Simulation summary

| formula | symmetry | method | result |
|---|---|---|---|
| MgPdAgAu | F-43m | r2SCAN | nearest neighbours (Mg–Au) 2.79 Å; nearest neighbours (Mg–Pd) 2.79 Å; nearest neighbours (Pd–Ag) 2.79 Å |
| ordered USe1.5S0.5 | C2/m | r2SCAN+rVV10 | nearest neighbours (U–S) 2.73 Å; nearest neighbours (U–Se) 2.85 Å |
| C10H14N2NiO6 | P21 | r2SCAN+rVV10 | nearest neighbours (Ni–O) 2.02 Å |
| Ni9GaAs2 | P4/mmm | r2SCAN | nearest neighbours (Ni–As) 2.46 Å; nearest neighbours (Ni–Ni) 2.48 Å; nearest neighbours (Ni–Ga) 2.50 Å |
| Y2CoAl8 | P4/mmm | r2SCAN | nearest neighbours (Co–Al) 2.46 Å; nearest neighbours (Al–Al) 2.56 Å; nearest neighbours (Y–Al) 2.97 Å |
| ordered Cs0.5Rb0.5S | Pnma | r2SCAN+rVV10 | nearest neighbours (S–S) 2.12 Å; nearest neighbours (Rb–S) 3.30 Å; nearest neighbours (Cs–S) 3.45 Å |
| RbK2LiI4 | Cmcm | r2SCAN+rVV10 | nearest neighbours (Li–I) 2.73 Å; nearest neighbours (K–I) 3.38 Å; nearest neighbours (Rb–I) 3.74 Å |
| Sr5Ca2Sn3N2 | Cmmm | r2SCAN | nearest neighbours (Sr–N) 2.45 Å; nearest neighbours (Ca–N) 2.52 Å; nearest neighbours (Sn–Sn) 3.27 Å; nearest neighbours (Ca–Sn) 3.51 Å |